{"compound": "TiIrO4", "space_group": "I4_1md", "method": "r2SCAN+rVV10", "density of states within about 0.4 eV of the Fermi level [states/eV per atom]": 0.411}
{"compound": "inverse Heusler Mn2RuSn", "system": "Ge_Sn defect, 1 out of 8", "method": "r2SCAN", "remark": "doubtful: the run may have ended in a false, metastable or unconverged electronic or spin state", "density of states within about 0.4 eV of the Fermi level [states/eV per atom]": 0.435, "spin polarisation near the Fermi level [%]": 15.46, "net spin moment of the cell [μB]": 63.98, "largest spin moment on one atom [μB]": 4.000}
{"compound": "B2 RhIn", "system": "Cd_Rh defect, 1 out of 16", "method": "WC", "density of states within about 0.4 eV of the Fermi level [states/eV per atom]": 0.539}
{"compound": "OsSi", "space_group": "Pm-3m", "system": "neutral Si vacancy, 32-atom cell", "method": "vdW-DF3-opt2", "density of states within about 0.4 eV of the Fermi level [states/eV per atom]": 0.374}
{"compound": "LaGa4Al", "space_group": "Cmcm", "method": "PBEsol", "density of states within about 0.4 eV of the Fermi level [states/eV per atom]": 0.448}
{"compound": "USi3", "space_group": "Pm-3m", "system": "Zr_U defect, 1 out of 8", "method": "r2SCAN+SOC", "density of states within about 0.4 eV of the Fermi level [states/eV per atom]": 0.715}
{"compound": "Sr8Pd5Au", "space_group": "I-4", "system": "Ag_Pd defect (site 1 of 2), 10% Ag doping", "method": "HSE06", "density of states within about 0.4 eV of the Fermi level [states/eV per atom]": 0.446}
{"compound": "Ge4C", "space_group": "P-1", "system": "Ga_Ge defect (site 1 of 4), 1 out of 24", "method": "PBEsol", "density of states within about 0.4 eV of the Fermi level [states/eV per atom]": 0.103}
{"compound": "La2Rh3Ge", "space_group": "P6_3/mmc", "system": "Sb_Ge defect, 1 out of 6", "method": "r2SCAN+D3(BJ)-ATM", "density of states within about 0.4 eV of the Fermi level [states/eV per atom]": 0.641}
{"compound": "Fe7Rh", "space_group": "Im-3m", "system": "Ru_Rh defect, 1 out of 4", "method": "PBEsol", "density of states within about 0.4 eV of the Fermi level [states/eV per atom]": 0.903, "spin polarisation near the Fermi level [%]": 22.15, "net spin moment of the cell [μB]": 70.28, "largest spin moment on one atom [μB]": 2.519}
{"compound": "Ti2GaN", "space_group": "P63/mmc", "system": "Hf substituting for Ti, 1 in 16", "method": "HSE06", "density of states within about 0.4 eV of the Fermi level [states/eV per atom]": 0.312}
{"compound": "BaMnP", "space_group": "P4/nmm", "system": "S substituting for P, 1 in 8", "method": "HISS", "remark": "doubtful: it relaxed to a cell whose proportions differ from the given one's by over 8%", "density of states within about 0.4 eV of the Fermi level [states/eV per atom]": 0.278, "spin polarisation near the Fermi level [%]": -30.98, "net spin moment of the cell [μB]": 33.05, "largest spin moment on one atom [μB]": 4.391}
{"compound": "CaIr4Zn8", "space_group": "I4/mmm", "system": "Au_Ir defect, 25% Au doping", "method": "TPSS", "density of states within about 0.4 eV of the Fermi level [states/eV per atom]": 0.379}
{"compound": "HfTa3V8", "space_group": "P3m1", "system": "Bi_Ta defect (next to 4 Ta and 12 V), 11.1% Bi doping", "method": "LDA", "density of states within about 0.4 eV of the Fermi level [states/eV per atom]": 1.180}
{"compound": "Ir3B2", "space_group": "Fdd2", "system": "neutral Vac_Ir defect (site 2 of 2), 30 atoms per supercell", "method": "rev-vdW-DF2", "density of states within about 0.4 eV of the Fermi level [states/eV per atom]": 0.574}
{"compound": "TaNb2W2Mo", "space_group": "Amm2", "system": "neutral Vac_Nb defect (14-fold site), 24 atoms per supercell", "method": "HSE06", "density of states within about 0.4 eV of the Fermi level [states/eV per atom]": 0.639}